DFT results

compound; symmetry; system; method; remark; result; measured
TlGaBi2; P4/mmm; [100] axis strained uniaxially by +0.8%; LAK; doubtful; avg. Fermi velocity vF 6.315 10⁵ m/s; -
titanium(II) oxide; P63/mmc; -; GGA-PBEsol; -; "avg. Fermi velocity vF 2.005 10⁵ m/s; relative energy vs. the C2/m polymorph 68.46 meV per atom"; -
Ag2CuSb; P3m1; at 2.5 GPa; PBEsol+D3(BJ); doubtful: the k-mesh, or the interpolation on it, may be too coarse; avg. Fermi velocity vF 8.785 10⁵ m/s; -
rock-salt bismuth monoselenide; -; -; PBE+D3(BJ); doubtful; avg. Fermi velocity vF 9.882 10⁵ m/s; -
ordered Ga0.5Al0.5; R-3m; (0001) biaxial strain, ε = -2%; rSCAN; doubtful; avg. Fermi velocity vF 14.90 10⁵ m/s; -
InAlNSb; R3m; -; GGA-PBE; doubtful; "avg. Fermi velocity vF 4.336 10⁵ m/s; c-axis resistivity scaling figure of merit (ρ0λ) 54.77 10⁻¹⁶ Ω m²"; -
L12 FePt3; Pm-3m; -; GGA-PBEsol; not the ground state; "avg. Fermi velocity vF 3.146 10⁵ m/s; spin polarization near the Fermi level -38.38 %; largest on-site spin moment 3.197 Bohr magnetons; ħω_p (directional average) 5.857 eV; product of resistivity and electron mean free path, averaged over directions 7.493 10⁻¹⁶ Ω m²"; ordered moment = 3.3 μB (Cu3Au type, for Fe, atomically ordered, neutron diffraction)
titanium monoaluminide; Cmmm; -; rev-vdW-DF2; doubtful; avg. Fermi velocity vF 3.696 10⁵ m/s; -
CuPdNiZn; F-43m; -; DFT-LDA; -; avg. Fermi velocity vF 6.925 10⁵ m/s; -
NbBiCl; R3m; -; PBE+D3(BJ); -; avg. Fermi velocity vF 4.651 10⁵ m/s; -
NiMgZn2; P4/mmm; same cell size and shape as NiHgZn2; GGA-PBE; doubtful; avg. Fermi velocity vF 5.639 10⁵ m/s; -
PbSiCSn; P3m1; -; AM05; doubtful; avg. Fermi velocity vF 7.269 10⁵ m/s; -
YPtSn2; P4/mmm; -; GGA-PBE; doubtful; avg. Fermi velocity vF 6.459 10⁵ m/s; -
TaTiN2; P4/mmm; -; WC; -; avg. Fermi velocity vF 9.023 10⁵ m/s; -
B2 PdCu; -; -; GGA-PBEsol; -; "avg. Fermi velocity vF 3.764 10⁵ m/s; GH 52.26 GPa; Hill-averaged Young's modulus 143.3 GPa; elastic stiffness constant C11 207.9 GPa; elastic stiffness constant C12 174.2 GPa; elastic stiffness constant C44 106.3 GPa"; -
layered LiNiO2; R-3m; -; PW91; -; "avg. Fermi velocity vF 1.609 10⁵ m/s; spin polarization near the Fermi level 100 %; largest on-site spin moment 0.787 Bohr magnetons"; -
hcp cobalt metal; P63/mmc; -; GGA-PBE; doubtful; avg. Fermi velocity vF 3.338 10⁵ m/s; -
α-sodium ferrite; -; -; GGA-PBEsol; not the ground state; "avg. Fermi velocity vF 1.053 10⁵ m/s; spin polarization near the Fermi level 7.03 %; relative energy vs. the P41212 polymorph -27.72 meV per atom"; -
BaP2; P6/mmm; -; DFT-LDA; doubtful; avg. Fermi velocity vF 5.015 10⁵ m/s; -
YPb2; P6/mmm; -; revTPSS; -; avg. Fermi velocity vF 6.126 10⁵ m/s; -
hcp elemental tin; -; at 3 GPa; WC; doubtful; avg. Fermi velocity vF 13.21 10⁵ m/s; -
IrCu2; P-3m1; (0001) biaxial strain, ε = -3%; GGA-PBEsol; doubtful; "avg. Fermi velocity vF 5.235 10⁵ m/s; average of the two in-plane principal stresses (tension taken as positive) -18.59 GPa"; -
CsCl-type LuAu; -; (001) biaxial strain, ε = +3%; r²SCAN; -; "avg. Fermi velocity vF 7.558 10⁵ m/s; average of the two in-plane principal stresses (tension taken as positive) 4.058 GPa"; -
4H-Au; P63/mmc; -; GGA-PBE; doubtful; avg. Fermi velocity vF 13.10 10⁵ m/s; -